First-principles data

According to DFT-r2SCAN, orthorhombic B$_{4}$WY (Immm, orthorhombic) has a bulk modulus B of 242 GPa. At the DFT-r2SCAN level, Y2Sc3Pd4Si6 (Immm) shows a bulk modulus B of 121 GPa. According to DFT-r2SCAN, monoclinic AlFeO$_{4}$ (P2$_{1}$/c, monoclinic) has a bulk modulus B of 224 GPa. At the DFT-r2SCAN level, orthorhombic GaNOZn (Pmc2$_{1}$, orthorhombic) shows a bulk modulus B of 168 GPa. According to DFT-r2SCAN, trigonal AgBa$_{6}$Cu (P$\bar{3}$1c, trigonal) has a bulk modulus B of 11 GPa. According to r2SCAN+rVV10, CuHg3Cd8Te12 (P1) has a bulk modulus B of 44 GPa. According to r2SCAN+rVV10, Er5Au2Bi (I4/mcm) has a bulk modulus B of 73 GPa. According to DFT-r2SCAN, Mg2PtGe (P63/mmc) has a bulk modulus B of 99 GPa. According to r2SCAN+U+rVV10, monoclinic Cr$_{3}$O$_{8}$P$_{2}$ (P2$_{1}$/c, monoclinic) has a bulk modulus B of 107 GPa. According to r2SCAN+U, triclinic CuO$_{3}$Ti (P$\bar{1}$, triclinic) has a bulk modulus B of 143 GPa. According to DFT-r2SCAN, hexagonal Sc$_{5}$Sn$_{3}$ (P6$_{3}$/mcm, hexagonal) has a bulk modulus B of 77 GPa. At the DFT-r2SCAN level, orthorhombic Ga$_{2}$GdNi (Cmcm, orthorhombic) shows a bulk modulus B of 96 GPa. According to DFT-r2SCAN, Tm3Mg2Al (P-3m1) has a bulk modulus B of 55 GPa. According to DFT-r2SCAN, In8W(PF6)7F6 (P-1) has a bulk modulus B of 14 GPa. At the r2SCAN+rVV10 level, CuTa2Te4 (Pm) shows a bulk modulus B of 70 GPa. At the DFT-r2SCAN level, tetragonal NpO$_{6}$Sc$_{2}$ (P4$_{2}$/mnm, tetragonal) shows a bulk modulus B of 169 GPa. At the r2SCAN+rVV10 level, SrAu2GeSe4 (I222) shows a bulk modulus B of 33 GPa. According to r2SCAN+U, hollandite-type MnO$_{2}$ has a bulk modulus B of 139 GPa. In the lab, MnO2 (pyrolusite, P42/mnm) shows a bulk modulus of 260 GPa (isothermal). According to DFT-r2SCAN, hexagonal MgNi$_{2}$Sb (P6$_{3}$/mmc, hexagonal) has a bulk modulus B of 111 GPa. According to r2SCAN+rVV10, olivine-type Mn$_{2}$S$_{4}$Si has a bulk modulus B of 64 GPa. At the DFT-r2SCAN level, trigonal K$_{2}$O$_{8}$RbTbV$_{2}$ (P$\bar{3}$m1, trigonal) shows a bulk modulus B of 51 GPa. At the DFT-r2SCAN level, tetragonal NiTc$_{2}$U (P4/mmm, tetragonal) shows a bulk modulus B of 229 GPa. At the DFT-r2SCAN level, monoclinic LaN$_{2}$Sr (C2/m, monoclinic) shows a bulk modulus B of 50 GPa. According to DFT-r2SCAN, ZnBe31O32 (Fmm2) has a bulk modulus B of 209 GPa. According to DFT-r2SCAN, Rb2CeO3 (C2/m) has a bulk modulus B of 65 GPa. At the DFT-r2SCAN level, orthorhombic AlCs$_{2}$F$_{4}$H (Pnma, orthorhombic) shows a bulk modulus B of 31 GPa. At the r2SCAN+rVV10 level, cubic CuSn$_{2}$ (Fm$\bar{3}$m, cubic) shows a bulk modulus B of 76 GPa. According to DFT-r2SCAN, hexagonal Ni$_{12}$P$_{7}$Y$_{2}$ (P$\bar{6}$, hexagonal) has a bulk modulus B of 185 GPa. At the DFT-r2SCAN level, trigonal GeSb$_{4}$Se$_{4}$ (P$\bar{3}$m1, trigonal) shows a bulk modulus B of 21 GPa. According to DFT-r2SCAN, L11 AgSbTe$_{2}$ has a bulk modulus B of 53 GPa. When AgSbTe2 (Fm-3m) is measured, the bulk modulus is 45 GPa. According to r2SCAN+rVV10, orthorhombic AgCaMg (Pnma, orthorhombic) has a bulk modulus B of 43 GPa. At the DFT-PBEsol level, Zr2ZnN (Cmcm) shows a bulk modulus B of 153 GPa.